First-principles data

r2SCAN predicts that K2S5Ti2 (C2/c, monoclinic) has an electron effective mass m* of 1.70 m_e.